Q: What does ωB97M-V//PBE0-D3(BJ) give for the gas-phase reaction HfF4(CO) → HfF4 + CO (remark: not checked against measurements)?
A: The bond dissociation enthalpy at 298 K is 27.5 kJ/mol, the Gibbs energy of reaction at 298 K and 1 bar is -9 kJ/mol, the Gibbs energy of reaction at 500 K and 1 bar is -35 kJ/mol and the Gibbs energy of reaction at 700 K and 1 bar is -61 kJ/mol.